First-principles data

Calculations on CeTiAsO₂ (Cmcm) with DFT (r2SCAN) yield a mean Bader charge (Ce) of 2.12 e, a mean Bader charge (Ti) of 1.83 e, a mean Bader charge (As) of -1.36 e and a mean Bader charge (O) of -1.29 e.

With r²SCAN+rVV10, we obtain for C₉H₁₀Br₂O (P-1) a mean Bader charge (C) of 0.09 e, a mean Bader charge (H) of 0.06 e, a mean Bader charge (O) of -1.16 e and a mean Bader charge (Br) of -0.11 e.

Calculations on BaAu3In4 (P4/mmm) with DFT (r2SCAN) yield a mean Bader charge (Ba) of 1.35 e, a mean Bader charge (Au) of -1.05 e and a mean Bader charge (In) of 0.45 e.

Calculations on wurtzite-derived ZnSiN₂ with DFT (r2SCAN) yield a mean Bader charge (Zn) of 1.14 e, a mean Bader charge (Si) of 3.18 e and a mean Bader charge (N) of -2.16 e.

With DFT (r2SCAN), we obtain for Y₂Au₄AlSi₃ (P-4m2) a mean Bader charge (Y) of 1.79 e, a mean Bader charge (Au) of -1.57 e, a mean Bader charge (Al) of 1.90 e and a mean Bader charge (Si) of 0.26 e.

With DFT (r2SCAN), we obtain for Na₂Al₂O(BO₃)₂ (P-31c) a mean Bader charge (Na) of 0.90 e, a mean Bader charge (Al) of 2.57 e, a mean Bader charge (B) of 2.42 e and a mean Bader charge (O) of -1.69 e.

With DFT (r2SCAN), we obtain for LaMg₅Ag₄ (P4/mmm) a mean Bader charge (La) of 0.33 e, a mean Bader charge (Mg) of 1.27 e and a mean Bader charge (Ag) of -1.67 e.

Calculations on LiV6O13 (C2/m) with r²SCAN+U yield a mean Bader charge (Li) of 0.92 e, a mean Bader charge (V) of 2.22 e and a mean Bader charge (O) of -1.10 e.